Calculated properties

According to r2SCAN+rVV10, the reaction N-H* + AlHMe2 → N-AlMe2* + H2 (first ligand exchange) on β-Si₃N₄(0001) surface with 6.0 NH₂/nm² and 6.0 NH/nm² (1.50 nm² cell) (remark: this method missed its lab check on barriers) has an activation barrier (from the adsorbed state) of 1.14 eV, a transition-state energy (relative to the separated reactants) of -0.52 eV and a reverse barrier (from the adsorbed products) of 0.70 eV.

At the HSE06-D3(BJ)//r2SCAN+rVV10 with a CCSD(T) cluster correction level, the etch step (*O)Si(OH)3 + H2O(g) + H2O(g) → *OH + H2O(g) + Si(OH)4(g) (H2O breaking the last Si-O back bond, with a second H2O as the proton's relay; once the site has reacted with 2 H2O) on amorphous SiO₂ terminated with free OH groups at 1.4 per nm² (at the Si that starts bonded to O at 1.62, O at 1.62, O at 1.63 and O at 1.64 Å, whose 1.64 Å bond breaks, 1.45 nm² cell) (remark: r2SCAN+rVV10 missed its lab check on barriers; a higher saddle may lie on the way; one patch of a glass that a learned potential made; one site of one small amorphous model; the surface is metastable, as it has a lower form) shows an activation barrier (from the adsorbed state) of 1.30 eV, a transition-state energy (relative to the separated reactants) of 0.19 eV, a reverse barrier (from the adsorbed products) of 0.86 eV and an overall barrier (largest rise from any state to a later one, desorption included) of 2.07 eV.

According to r2SCAN+rVV10, the etch step (*Si)(*SiF)2SiF + HCl(g) → (*Si)(*SiF)SiClF + *SiHF (HCl breaking the Si-Si chain bond) on (110)-oriented silicon in which every top surface atom carries one F atom (1.25 nm² cell) (remark: this method missed its lab check on barriers) has an activation barrier (from the adsorbed state) of 1.83 eV, a transition-state energy (relative to the separated reactants) of 1.59 eV, a reverse barrier of 1.51 eV and an overall barrier (largest rise from any state to a later one) of 1.83 eV.

According to RPBE//r2SCAN+rVV10, the etch step CH3Cl(g) → CH3 (on 1 Ti) + Cl (on 1 Ti) (CH3Cl breaking its C-Cl bond) on (100)-oriented TiN with a clean surface (1.16 nm² cell) (remark: not checked against measurements; its electronic state is in doubt) has an activation barrier (from the adsorbed state) of 0.45 eV, a transition-state energy (relative to the separated reactants) of 0.58 eV, a reverse barrier of 1.80 eV and an overall barrier (largest rise from any state to a later one) of 0.58 eV.

At the ωB97M-V//r2SCAN+rVV10 level, the ligand transfer F* + AlCl(CH3)2 → Cl* + AlF(CH3)2, which hands Cl to a top Hf atom (originally bonded to 6 F; already with 1 Cl in place of as many F) on HfF₄(100) surface (1.52 nm² cell) (remark: r2SCAN+rVV10 missed its lab check on barriers; a higher saddle may lie on the way; a lower path may exist; the saddle may be that of another motion) shows an activation barrier (from the adsorbed state) of 0.78 eV, a transition-state energy (relative to the separated reactants) of -1.07 eV, a reverse barrier (from the adsorbed products) of 0.33 eV and an overall barrier (largest rise from any state to a later one, desorption included) of 2.11 eV.

At the rev-vdW-DF2//r2SCAN+rVV10 level, the reaction Si2H6(g) → SiH3* + SiH3* (dissociative adsorption; SiH3 goes to the N atom and SiH3 to the Al atom) at two bonded surface atoms (bare Al and bare N) on clean AlN(101̄0) surface (1.23 nm² cell) (remark: r2SCAN+rVV10 missed its lab check on barriers; a higher saddle may lie on the way; other bonds change too) shows an activation barrier (from the start of the path) of 0.10 eV, a transition-state energy (relative to the separated reactants) of -1.93 eV and a reverse barrier of 0.70 eV.

According to HSE06-D3(BJ)//r2SCAN+rVV10 with a ωB97M-V cluster correction, the etch step (*Ge)SiH2(OH) + HF(g) + H2O(g) → *GeH + H2O(g) + SiH2F(OH)(g) (HF breaking the last Si-Ge back bond, with H2O as the proton's relay) on (111)-oriented germanium in which every top surface atom carries one H atom (1.25 nm² cell) (remark: r2SCAN+rVV10 missed its lab check on barriers) has an activation barrier (from the adsorbed state) of 1.05 eV, a transition-state energy (relative to the separated reactants) of 0.20 eV and a reverse barrier (from the adsorbed products) of 1.76 eV.

According to r2SCAN+rVV10, the reaction PH2* → PH* + H* (decomposition of an adsorbed fragment; the group's H moves to a surface Al atom that is two bonds from its site, and its P atom bonds to a surface As atom that is three or more bonds from its site) at two bonded surface atoms (Al-PH2 and As-H) on AlAs(110) slab, otherwise clean (1.36 nm² cell) (remark: this method missed its lab check on barriers; a lower path may exist) has an activation barrier of 1.65 eV and a reverse barrier of 0.93 eV.